At the r²SCAN level, Au5AgY6 in Cmmm shows a formation energy of -0.82 eV per atom.
According to r²SCAN, Ag8Zn2Sn in P2/m has a formation energy of 0.06 eV per atom.
According to r2SCAN+U, MnLaSrSbO6 in Pc has a formation energy of -2.73 eV per atom.
According to r²SCAN, V2Zn3TeO10 in P2_1/c has a formation energy of -1.97 eV per atom.
According to r2SCAN+rVV10, C8H6O6Pb in P-1 has a formation energy of -0.68 eV per atom.
According to r²SCAN, IrAl6Ge2 in P-62m has a formation energy of -0.27 eV per atom.
At the r2SCAN+U level, PbMnSe2O8 in R32 shows a formation energy of -1.16 eV per atom.
According to r²SCAN, Al5Co6Si in Cmmm has a formation energy of -0.54 eV per atom.
At the r²SCAN level, Zn8Cu4Y in I4/mmm shows a formation energy of -0.23 eV per atom.
According to r²SCAN, BiGa5In5 in P-6m2 has a formation energy of 0.09 eV per atom.
At the r²SCAN level, CuMoZr2 in Fm-3m shows a formation energy of -0.06 eV per atom.
At the r²SCAN level, Mn3C2 in R-3c shows a formation energy of -0.01 eV per atom.